Computed values

| Compound | Symmetry | System | Method | Remark | Result |
|---|---|---|---|---|---|
| SrLu$_{2}$O$_{4}$ (strontium lutetium oxide) | Cmcm | V$_{\mathrm{O}}$ migration, ion charge: -2, path: the easiest | r2SCAN on a learned potential's paths | - | E$_{m}$ 1.34 eV |
| CdAlSbTe | R3m | O on the Sb site (O$_{\mathrm{Sb}}$) | r2SCAN+rVV10 with HSE06 band edges | - | photoluminescence linewidth at 300 K for recombination of a valence-band hole with the defect in charge state 0 0.42 eV |
| beta-gallium sesquioxide | C2/m | complex of C on the O site and H in an interstitial position (C$_{\mathrm{O}}$–H$_{\mathrm{i}}$) | PBE0 | C_O–H_i(+5) may not be converged; the host may rearrange around C_O–H_i(+5) | (+3/+5) CTL above the VBM 1.93 eV |
| (0 1 1)-oriented ZnSiAsP surface | I2$_{1}$2$_{1}$2$_{1}$ | a half-occupied layer of As termination above Zn | r²SCAN | - | E$_{surf}$ 0.99 J/m² |
| Ag2CuSbS4 | I-42m | (001) surface, ending in half a plane of Ag over 2 S | r²SCAN | - | E$_{surf}$ 0.38 J/m² |
| ErAl2Ge2 | P-3m1 | (10-10) surface, ending in Er over AlGe and, on the other side, ending in AlGe over AlGe | r²SCAN | - | mean specific surface energy 1.00 J/m²; mean direction-averaged surface stress (tensile positive) 0.6 N/m |
| (11$\bar{2}$1)-oriented YMgAg surface | P$\bar{6}$2m | a half-occupied layer of MgAg termination above Y | r²SCAN | - | workfunction 3.61 eV |
| Ca$_{3}$Ge$_{2}$P$_{4}$ | P2$_{1}$/c | C on the P site (C$_{\mathrm{P}}$), site 4e at 0.04 0.69 0.22 | r2SCAN with HSE06 band edges | further charges may be stable | (−1/0) CTL above the VBM 0.15 eV; (−1/0) CTL below the CBM 1.22 eV |